RuAl(110)/Pca2_1-Hf₀.₅Zr₀.₅O₂(001)/RuAl(110) heterostructure under short-circuit boundary conditions, 6 cation planes thick, ordered alloy, CsCl-type RuAl strained to fit the film, abrupt single-domain model, polarization counted from cubic fluorite, at the interface that the polarization points toward
functional: r2SCAN+rVV10
remark: not checked against measurements; the film reconstructed here
areal density of O(film)–Al(electrode) contacts: 5.0 per nm²
shortest O(film)–Al(electrode) distance: 1.83 Å
average O–Al contact length (O in the film, Al in the electrode): 1.91 Å
areal density of O(film)–Ru(electrode) contacts: 7.6 per nm²
shortest O(film)–Ru(electrode) distance: 2.16 Å
average O–Ru contact length (O in the film, Ru in the electrode): 2.33 Å

CuAu-I ordered In₀.₅Ga₀.₅As in No. 115, As on the In site (As_In), spin magnetic moments of 0 and 1 μB in charge states +2 and +1, respectively
functional: HSE06 + one-dimensional multiphonon theory
remark: such values missed their lab check badly, and real capture can be far faster
electron-capture cross section of the +2 charge state at 300 K, direct multiphonon process: 3.3e-13 cm²
electron-capture cross section of the +2 charge state at 150 K, direct multiphonon process: 6.8e-13 cm²
electron-capture cross section of the +2 charge state at 450 K, direct multiphonon process: 2e-13 cm²
electron capture coefficient C_n at 300 K by direct multiphonon capture, initial charge state +2: 2e-05 cm³/s
E_σ for electron capture near 300 K, initial charge state q = +2: -0.03 eV

cubic yttria in No. 206, Hf at the Y position (Hf_Y), substitutional on Wyckoff site 24d with 6 oxygen atoms around it at a mean 2.28 Å, each species in equilibrium with its pure element
functional: hybrid DFT (HSE06)
remark: a lower state may be missing; a hybrid suits this metal reservoir poorly; not checked against measurements
formation energy ΔE_f with the Fermi level at the center of the bandgap: -0.52 eV
favoured charge state with the Fermi energy at the middle of the band gap: 1 e
ΔE_f(q = +1) with the Fermi energy at the VBM: -3.35 eV

the reaction CH2C(CH)N* → CHC(CH)N* + H* on Mo(111)
functional: optB88-vdW//rev-vdW-DF2
remark: the same calculation in rev-vdW-DF2 missed its lab check
forward activation barrier from the adsorbed reactant: 0.94 eV

free-standing (111) slab of monoclinic (P21/c) ZrO₂ with 5 cation layers, adsorbate-free (1 × 2) surface unit cell
functional: one-shot HSE06 on r2SCAN+rVV10 orbitals and geometries
remark: this method missed its lab check; the k-mesh can miss a band edge
ionisation energy from the bulk band edge (mean of both faces): 7.93 eV

a-Si₃N₄ slab terminated by NH₂ (4.3 nm⁻²) and NH (4.3 nm⁻²), reaction SiMe3(NHSiMe3) → hmds* + H* (by N-H scission, opening one of the surface's Si-N bonds; SiMe3(NHSiMe3) = hexamethyldisilazane), 1.16 nm² supercell
functional: ωB97M-V//r2SCAN+rVV10
remark: not checked against measurements; its edge-sharing tetrahedra may be unusually reactive; one patch of a glass that a learned potential made; the slab has a lower form
reaction energy from the separated reactants to the adsorbed products, with the surface annealed: -0.23 eV

bare W(110), ordered monolayer of the phosphonic acid C6H6F9O3P (R-PO(OH)2 → RPO3H* + ½ H2, R = 1H,1H,2H,2H-perfluorohexyl), 2.36 molecules per nm², 1 per cell
functional: rev-vdW-DF2
remark: this kind of calculation missed its lab check; such tilts were far too large
tilt angle of the tails relative to the surface normal: 65 degrees

tetragonal Al₃Ru₂ in No. 139, bound F–vacancy pair, with the vacancy on the Ru site,
functional: RPBE on rescaled r2SCAN geometries
remark: not checked against measurements
log10 of the vacancy-to-host-atom ratio at which half of the fluorine is trapped at 100 °C: -40.1
log10 of the vacancy-to-host-atom ratio at which half of the fluorine is trapped at 400 °C: -22.2
log10 of the vacancy-to-host-atom ratio at which half of the fluorine is trapped at 800 °C: -14.0

gas-phase reaction MoH2Cp2 + SiCl(OSiH3)3 → MoH2CpCl + Si(OSiH3)3(cyclo[CHCHCHCHCH]), second reactant: a molecular model of a chloride; surface modeled: silica
functional: PW6B95-D3(BJ)//ωB97X-D3(BJ)
remark: not checked against measurements
298 K reaction enthalpy: 197.2 kJ/mol

the reaction cyclo[CH(SiCl2)CHCHCHCH]* → cyclo[CH(SiCl)CHCHCHCH]* + Cl* on Ni/Si-terminated NiSi(111)
functional: rev-vdW-DF2
remark: not checked against measurements
energy of reaction with all species adsorbed separately: -0.25 eV

Σ29(520)[001] symmetric tilt GB in fcc Ir
functional: DFT (r2SCAN)
r_void,max (void center to nearest nucleus): 2.22 Å

AlMe2Cl adsorbed on fluorinated bixbyite In2O3(111), with 10.1 F per nm², undissociated, 0.56 molecules/nm²
functional: ωB97M-V//r2SCAN+rVV10
remark: not checked against measurements; one of several forms of this termination; a bond of the surface opens
adsorption energy relative to ½ [AlMe2Cl]2: -1.83 eV